Crystal & Space group & System & Method & Remark & Result \\
\hline
polar orthorhombic ZrO$_{2}$ (space group 29) with a cation-site Ce fraction of 6.25% & - & (111)-oriented film at 0% epitaxial strain, biaxial, one Zr$_{30}$Ce$_{2}$O$_{64}$ special quasirandom structure, uniform switching in which polar layers become spacers and vice versa & HSE06 on r2SCAN+rVV10 geometries & - & theoretical band gap (at the transition state) 4.14 eV \\
O vacancy in amorphous SiO$_{2}$ stack with TaN(001) electrodes and 4.0 extra O per nm² & - & N = 8.0×10¹³ cm⁻², 2.2 Å from the electrode's outermost plane at interface 1, site with 1 Si and 1 Ta bonds & LAK & one site in one model; in the electrode's N vacancy, the O ends in a void beside the site; not checked against measurements & scavenging energy to move this site's O into the electrode (negative if favourable) (between the electrode's inner atoms) 3.97 eV; scavenging energy to move this site's O into the electrode (negative if favourable) (in a vacancy of N that the electrode already has) 4.29 eV \\
beta-Si$_{3}$N$_{4}$ & - & O–P defect pair (O$_{\mathrm{N}}$–P$_{\mathrm{Si}}$), charge -1, spin 1/2, on the N site with 3 Si at a mean 1.73 Å, about C1 symmetry, nucleus: Si with 4 N at 1.73 to 1.76 Å, 2.99 Å from the atom with the most spin & DD-PBE0 on HSE06 geometries & this charge is never the stable one; the isotropic part lacks core polarization & isotropic ²⁹Si hyperfine coupling a -35.2 MHz; axial ²⁹Si hyperfine coupling b (A∥ = a + 2b) -1.66 MHz \\
cleavage of hydrogen from surface-bound CH$_{3}$N, with CH$_{2}$N and H both staying adsorbed, on NiSi$_{2}$(111) terminated by silicon & - & - & rev-vdW-DF2 & - & C-H distance in the transition state (breaking bond) 1.47 Å; magnitude of the transition state's imaginary frequency (rigid slab) 874 cm-1; net Bader charge on the adsorbate in the transition state -1.19 e; zero-point correction to the forward barrier -0.18 eV \\
F substituting for one Ni atom at a depth of 4.2 Å in Al/Ni-terminated NiAl(110) & - & - & BEEF-vdW on rescaled rev-vdW-DF2 geometries & the same calculation in rev-vdW-DF2 missed its lab check on pure metals & substitution energy (F taken from gaseous HF minus ½ H2, Ni returned to ferromagnetic solid Ni) 1.88 eV \\
NHN* dissociation to N$_{2}$* + H* over ε-TaN(10$\bar{1}$1) with N termination & - & - & r2SCAN+rVV10//rev-vdW-DF2 & the same calculation in rev-vdW-DF2 missed its lab check & activation barrier from the adsorbed reactant 1.42 eV \\
Si–O scission by HF(aq) in the Si(OH)$_{3}$-OAs(OH)$_{2}$ cluster representing As-doped oxide & - & microsolvated by 3 extra waters, 1 mol/L etchant, associative route & ωB97M-V/SMD//B3LYP-D4 & this method missed its lab check; the change with temperature is unreliable & Gibbs energy barrier at 80 °C (largest rise from the reactants or any minimum reached first) 59.0 kJ/mol; log10 of the Eyring rate per bond in s⁻¹ (80 °C, 1 mol/L of etchant) 4.1 \\
gas-phase reaction Cu(OiPr) → Cu(OH) + propene & - & - & ωB97M(2)//PBE0-D3(BJ) & not checked against measurements & reaction enthalpy at 298 K 61.8 kJ/mol \\
amorphous La2Si2O7 & - & reaction Si-O + H2O → Si-OH + H-O of one molecule with one Si-O bond, at one 1.61 Å bond picked for a low transition state, with the attacked Si bonded to 4 O, and the leaving O to 1 Si and 2 La at angles of 115° and 144° to the bond, in the product & r2SCAN+rVV10 & a learned potential made the glass; other bonds change too; the attacked bond doesn't fully break & Bader charge of the attacked Si 3.23 e; Bader charge of the leaving O -1.44 e; Bader charge of the molecule's O -1.43 e; Bader charge of the transferred H 0.63 e \\
cluster of 3 palladium atoms on the ruthenium (0001) surface with a quarter monolayer of oxygen ordered (2×2) in hcp hollow sites & - & - & r2SCAN+rVV10 & the slab's magnetism may be an artefact; this method missed its lab check; reactions weren't searched for, so a lower one may exist & energy of a form that breaks surface bonds, relative to the lowest intact form -0.27 eV \\
clean W(110) surface & - & reaction Mo(CO)6 → Mo(CO)5* + CO* at a full inhibitor layer of pyridine (bound by pyridine → C5H4N* + ½ H2; 4.7 per nm²), less one molecule per cell,, in-plane cell area 1.48 nm², pressure of the gas 10 Pa & transition-state theory on rev-vdW-DF2//r2SCAN+rVV10 & not checked against measurements; from a constrained structure, not a true saddle; other bonds change too; the inhibitors move aside, over an unknown barrier; the top may be a constrained point on the way into the layer; with estimated vibrations & log10 of the net rate per site in s⁻¹, ignoring competing reactions (150 °C) -1.8; log10 of the net rate per site in s⁻¹, ignoring competing reactions (250 °C) -1.9; log10 of the net rate per site in s⁻¹, ignoring competing reactions (350 °C) -2.0 \\
gaseous PHMe2 & - & name: dimethylphosphine & ωB97M-V without VV10//ωB97X-D3(BJ) & - & dipole moment 1.23 D \\
gas-phase dissociation SnF4(py) → SnF3(py) + F & - & py: pyridine & PBE0-D3(BJ)//ωB97X-D3(BJ) & not checked against measurements & bond dissociation energy at 0 K 4.64 eV \\
tetragonal ZrO$_{2}$ (P42/nmc) doped with nitrogen on 6.25% of the anion sites, charge-balanced by oxygen vacancies on 3.12% of the O sites & - & Zr$_{32}$O$_{58}$N$_{4}$ periodic cell, no epitaxial constraint, relaxed lattice & r2SCAN+rVV10 & - & volume per cation site 33.40 Å³ \\
amorphous In-Ga-Zn oxide (In:Ga:Zn = 3:1:2) & - & In atom (bonded to 6 O; 2.63 Å from the defect) at an O vacancy (charge +2; the missing O was bonded to 3 In and 1 Zn; nearest metals Zn at 1.9 Å, In at 2.3 Å, In at 2.4 Å, In at 2.6 Å and In at 3.4 Å) & DFT (r2SCAN) & such values missed their lab check, which had only other elements; a learned potential made the glass; includes a lasting rearrangement of the glass & quadrupole coupling C_Q of ¹¹⁵In 77 MHz; field-gradient asymmetry η 0.63 \\
Mg-doped Cu Σ5 (210)[001] symmetric tilt grain boundary (fcc) & - & areal solute density 1/0.86 nm⁻² & RPBE & only its sign in r2SCAN was checked against measurements & Rice-Wang change in the work of separation per solute atom (negative if embrittling) (solute at its most stable site on either fracture surface) -0.07 eV \\
amorphous-phase InGaZnO$_{4}$ & - & Ga atom (bonded to 4 O at 1.78 to 1.94 Å), non-defective cell, melt-quench realization 1 & DFT (r2SCAN) & such values missed their lab check; a learned potential made the glass & quadrupole coupling C_Q of ⁷¹Ga 24.6 MHz; field-gradient asymmetry η 0.71 \\
the reaction Ru(Me-amd)(CO)2* → Ru(CO)2* + Me-amd* on Al-terminated RuAl(100) & - & Me-amd: N,N'-dimethylacetamidinate & harmonic transition-state theory on rev-vdW-DF2 & this method missed its lab check on barriers; no saddle, as the path falls straight to the products & log10 of the forward rate constant in s⁻¹ (200 °C) 13.0; log10 of the forward rate constant in s⁻¹ (300 °C) 13.1; log10 of the forward rate constant in s⁻¹ (400 °C) 13.1; log10 of the backward rate constant in s⁻¹ (300 °C, per site at unit coverages) 5.1 \\
an extra Mo atom in amorphous Zr2Al2O7 & - & charge +1, Fermi level at mid-gap, mean over cells' lowest sites & DFT (r2SCAN) & not checked against measurements; a learned potential made the glass & solution energy (against bulk Mo) 2.45 eV; solution energy (against a free Mo atom) -3.17 eV \\
Mo((CH3)3CN)2(N(CH3)2)2 adsorbed on Mo(110) precovered with 9.1 H per nm² & - & in-plane cell area 1.75 nm² & optB88-vdW//rev-vdW-DF2 & the same calculation in rev-vdW-DF2 missed its lab check on clean surfaces & adsorption energy (negative if bound) -4.20 eV; change in adsorption energy from the clean surface (positive if weaker) 0.48 eV \\
transition state for diffusion of N into the Si-terminated C54-TiSi2(111) surface & - & axes a < b < c, the most weakly bound atom of an adsorbed layer of 4.4 N atoms/nm² (3 per cell), with the others left on the surface, between its most stable site up to 2.15 Å deep and that 2.15 to 4.3 Å deep & rev-vdW-DF2 & the clean surface is partly reconstructed & vibrational frequency of N in the fixed host (lower of two modes across the path) 466 cm⁻¹; vibrational frequency of N in the fixed host (higher of two modes across the path) 766 cm⁻¹ \\
Rh & Fm$\bar{3}$m, #225 & self-supporting film (orientation (100), thickness 0.76 nm), 4 atomic planes, ordered array of 6.9 N adatoms per nm² on the upper surface, at 300 K, current flow in the [011] direction & DFT (r2SCAN) & not checked against measurements & ballistic conductance per width 12.3 G₀/nm; ballistic conductance per cross-sectional area 1.26 ×10¹⁵ S/m²; ratio to the bulk's ballistic conductance per area 0.543; ratio to the bulk's conductivity (at the same constant relaxation time) 0.339 \\
unsupported (101) nanosheet comprising 6 cationic layers of t-ZrO$_{2}$ (P42/nmc) & - & indexing cell: 3.6 × 3.6 × 5.2 Å, surfaces: bare, defects per 45 Å² cell: 2 Y_Zr and 1 V_O, dopant position: outermost cation layer & LDA on r2SCAN+rVV10 geometries & not checked against measurements & solution energy (taking up bixbyite Y2O3 and giving off monoclinic ZrO2) -0.640 eV per Y; change on doping in the vacuum-level step (face near the dopants minus far face) -0.49 eV \\
Be-doped wurtzite ZnO with Be on 25% of cation sites & - & (0001) film, +2% biaxial strain, one Zn$_{36}$Be$_{12}$O$_{48}$ SQS & DFT (LDA) & not checked against measurements & lattice constant a 3.115 Å; lattice constant c 4.845 Å \\